crystal  space group  case  method  remark  result
1T-hafnium(IV) telluride  -  r2SCAN-relaxed structure  r2SCAN + SOC  without dispersion, so weakly bound layers or chains may lie too far apart; it has a gap, or nearly one, in some functional, so may be no metal; the lattice has imaginary phonons at 295 K in one or more functionals  ballistic conductance per area (across the (0001) plane) 0.0271 ×10¹⁵ S/m²; ballistic conductance per area (across the (10-10) plane) 0.0750 ×10¹⁵ S/m²; ballistic conductance per area (across the (11-20) plane) 0.0762 ×10¹⁵ S/m²; ballistic conductance per area (across the (10-11) plane) 0.0694 ×10¹⁵ S/m²
two-atom system of uncharged F and Lu in free space  -  lowest-energy state found, zero impact parameter, as a function of c.m. collision energy  scalar-relativistic CCSD(T)  not checked against measurements  distance of closest approach (at 1000 eV) 0.4878 Å; distance of closest approach (at 3000 eV) 0.334 Å
amorphous In-Ga oxide (In:Ga = 3:1)  -  In atom (bonded to 6 O; to 7 O without the defect; 3.95 Å from the defect) at interstitial H (charge +1; as a hydroxyl; nearest metals In at 2.5 Å, In at 2.7 Å, In at 2.7 Å, Ga at 2.8 Å and Ga at 2.9 Å)  LAK on r2SCAN geometries  such values missed their lab check, which had only other elements; a learned potential made the glass; includes a lasting rearrangement of the glass  quadrupole coupling C_Q of ¹¹⁵In -158 MHz
β-trisilicon tetranitride  -  Pt in an interstitial position, charge 0, atom: Si with 4 N at 1.74 to 1.77 Å, 2.7 Å from the defect  PBEsol ΔSCF on r2SCAN geometries  such values missed their lab check; the frozen core may make Si's shifts 10 to 20% too large  core-level Si 2p binding-energy shift (relative to the perfect crystal) 0.04 eV
gaseous WCp(CO)2(NO)  -  name: dicarbonyl(cyclopentadienyl)(nitrosyl)tungsten  B2GP-PLYP-D3(BJ)//ωB97X-D3(BJ)  not checked against measurements  vertical electron affinity -0.12 eV
Cl-terminated Si$_{0.5}$Ge$_{0.5}$(001)-(2×1) at the in-plane lattice parameter of Si (−2.0% strain)  -  reaction H(g) + Cl* → HCl(g) (abstraction by a radical) at a surface Si atom, lateral cell area of 2.36 nm²  r2SCAN+rVV10  one random arrangement of the alloy  H-Cl distance at the transition state (a bond that the reaction forms) 1.68 Å; Si-Cl distance at the transition state (a bond that the reaction breaks) 2.20 Å; lower bound on the transition state's imaginary frequency 690 cm-1
TiSi2  Fddd  free-standing 0.85 nm thick (001) film, with a the shortest axis and c the longest, 4 atomic layers  r²SCAN  -  density of states at the Fermi level 0.599 states/(eV atom)
B$_2$H$_6$ adsorbate on clean α-quartz SiO$_2$(0001), siloxane-terminated  -  coverage 0.70 × 10¹⁴ cm⁻², molecular state  r2SCAN+rVV10  -  shortest nonbonded distance from adsorbate B to surface O 3.10 Å; largest change in B-H bond length on adsorption 0.004 Å
gaseous IrCp(PF3)  -  name: (cyclopentadienyl)(trifluorophosphine)iridium  ωB97M-V//ωB97X-D3(BJ)  not checked against measurements; a ground state's spin is unsure  vertical ionization energy 7.22 eV; adiabatic ionization energy 6.88 eV; vertical electron affinity 1.33 eV; adiabatic electron affinity 1.76 eV
clean (110)-oriented InP surface  -  surface In atom (bonded to 3 P, and to Cl of the adsorbate; 0.4 Å below the adsorbate-free surface's top heavy atom; one of 2 alike) beside intact adsorbed HfCl4, coverage = 0.68/nm2  r2SCAN on r2SCAN+rVV10 geometries  -  Bader charge of In (ground state) 0.97 e; Bader charge of In (with the core hole, counting its charge) 1.13 e
Hf$_{0.5}$Zr$_{0.5}$O$_2$ in the polar orthorhombic Pca2_1 structure with W replacing 12.5% of the cations and 6.25% of the cation sites left empty for charge compensation  -  zero stress, single Zr$_{14}$Hf$_{12}$W$_4$O$_{64}$ SQS, homogeneous polarization switching via Pbcm, O ions crossing the cation planes  r²SCAN  not checked against measurements; the polar phase is strongly distorted  switching barrier 179.8 meV per formula unit; energy of the reversed state relative to the start, with the dopants left in place 7.0 meV per formula unit; spontaneous polarization (half the charge switched along c) 86.2 μC/cm²
the gas-phase reaction IrF5 + H2 → IrHF4 + HF  -  -  ωB97M-V//PBE0-D3(BJ)  not checked against measurements; spin-orbit coupling is treated only roughly; a ground state's spin is unsure  reaction enthalpy at 298 K -168.2 kJ/mol; Gibbs energy of reaction at 298 K and 1 bar -173 kJ/mol; Gibbs energy of reaction at 500 K and 1 bar -176 kJ/mol; Gibbs energy of reaction at 700 K and 1 bar -179 kJ/mol